{"formula": "Cd2(AsO4)F", "sg": "C2/c", "xc": "r²SCAN", "E_form [eV per atom]": -1.7}
{"formula": "SnSeS", "sg": "P21/m, monoclinic", "xc": "r²SCAN", "volume [A^3/atom]": 26}
{"formula": "Mg3GeSe4", "sg": "R3m", "xc": "r2SCAN+rVV10", "electron DOS mass [mₑ]": 0.68, "effective electron mass mn* in the direction of lowest mass [mₑ]": 0.21, "largest principal value of the conduction-band effective mass tensor [mₑ]": 0.24, "vertical energy gap from the conduction band edge to the next band up [eV]": 0.04, "density of states effective mass of holes mdh [mₑ]": 0.04, "hole effective mass in the lightest direction [mₑ]": 0.04}
{"formula": "CaLaBe2Si2 (calcium lanthanum beryllium silicide)", "sg": "P-3m1, trigonal", "xc": "PBEsol", "density [g/cm³]": 3.66, "total DOS at the Fermi energy [per eV per atom]": 0.44}
{"formula": "YPd5Al2 intermetallic", "sg": "I4/mmm, tetragonal", "xc": "phonons alone in r2SCAN, at 300 K", "r2SCAN electron mean free path at 300 K [nm]": 26.7}
{"formula": "α-P4S4", "sg": "C2/c, monoclinic", "xc": "an independent-particle absorption spectrum (r2SCAN+rVV10, shifted to HSE06's gap)", "birefringence (λ = 589 nm)": 0.072, "index of refraction n for 589 nm light": 2.62, "computed absorption onset offset E_onset − Eg [eV]": 0.17}
{"formula": "Li5NbSi2O9·H2O", "sg": "P1", "xc": "r²SCAN", "magnetization M [Bohr magnetons per atom]": 0.0}
{"formula": "NaBa2TcH6 (sodium barium technetium hydride)", "sg": "P-3m1, trigonal", "xc": "PBEsol", "computed bandgap energy [eV]": 1.0}
{"formula": "Pd2MnSn intermetallic", "sg": "Fm-3m, cubic", "xc": "r²SCAN", "root-mean-square band velocity at EF [10⁵ m/s]": 8.75, "ω_p²(majority spin) − ω_p²(minority spin) [eV²]": 15.2}
{"formula": "U4NiGa12", "sg": "Im-3m", "xc": "r²SCAN", "maximum atomic magnetic moment μ_max [Bohr magnetons]": 2.29, "magnetic polarization J [T]": 0.00, "absolute DOS spin polarization at EF [%]": 0.0, "energy by which FM order is favored over the best competing order [meV per magnetic atom]": -69}
{"formula": "TiAc2Ge2O9", "sg": "I222, orthorhombic", "xc": "r²SCAN", "maximum thickness-shear electromechanical coupling coefficient k² [%]": 7.7, "maximum effective transverse piezoelectric coefficient e31,f [C/m²]": 1.05, "largest ratio of the squared effective piezoelectric coefficient e31,f to the absolute permittivity [GPa]": 6.0}
{"formula": "SrMgZnTe", "sg": "F-43m", "xc": "r2SCAN+rVV10, for the best-conducting or the mean polarisation", "lowest plasmon excitation energy (polarization-averaged or polarized along the best-conducting direction) [eV]": 11.88}
{"formula": "KAu4 intermetallic", "sg": "I4/mmm, tetragonal", "xc": "r²SCAN", "density [g/cm³]": 12.57, "E_hull (compound itself excluded from the hull) [meV per atom]": 210, "total DOS at the Fermi energy [per eV per atom]": 0.25}
{"formula": "Na4CdO3 (sodium cadmium oxide)", "sg": "Imm2, orthorhombic", "case": "temperature: 300, carriers: electrons, doping: 19", "xc": "r2SCAN's bands with HSE06's correction to the gap (with spin-orbit coupling)", "computed band-gap energy (incl. SOC) [eV]": 2.62}
{"formula": "NaCa2N", "sg": "R-3m", "xc": "r²SCAN", "volume [A^3/atom]": 27}
{"formula": "Zn2BeSe3 (zinc beryllium selenide)", "sg": "Imm2, orthorhombic", "xc": "HSE06", "magnetization M [Bohr magnetons per atom]": 0.0}